DFT (r2SCAN) run on MoP [#187] finished: Mo c-axis RMS displacement at 298 K = 0.044 Å, rms displacement of Mo perpendicular to c at 298 K = 0.051 Å, P c-axis RMS displacement at 298 K = 0.056 Å, rms displacement of P perpendicular to c at 298 K = 0.057 Å
DFT (r2SCAN) run on CsO₃ [#14] finished: r.m.s. amplitude of vibration of cesium parallel to the a axis at 298 K = 0.175 Å, √⟨u_b²⟩ of Cs at 298 K = 0.184 Å, Cs c-axis RMS displacement at 298 K = 0.180 Å, r.m.s. amplitude of vibration of oxygen parallel to the a axis at 298 K = 0.234 Å, √⟨u_b²⟩ of O at 298 K = 0.237 Å, O c-axis RMS displacement at 298 K = 0.219 Å
r2SCAN+U run on NiPt(BO₃)₂ [#148] finished: Ni c-axis RMS displacement at 298 K = 0.065 Å, rms displacement of Ni perpendicular to c at 298 K = 0.059 Å, Pt c-axis RMS displacement at 298 K = 0.052 Å, rms displacement of Pt perpendicular to c at 298 K = 0.043 Å, B c-axis RMS displacement at 298 K = 0.071 Å, rms displacement of B perpendicular to c at 298 K = 0.058 Å
DFT (r2SCAN) run on tetragonal ZrOS finished: Zr c-axis RMS displacement at 298 K = 0.060 Å, rms displacement of Zr perpendicular to c at 298 K = 0.055 Å, O c-axis RMS displacement at 298 K = 0.066 Å, rms displacement of O perpendicular to c at 298 K = 0.064 Å, S c-axis RMS displacement at 298 K = 0.060 Å, rms displacement of S perpendicular to c at 298 K = 0.070 Å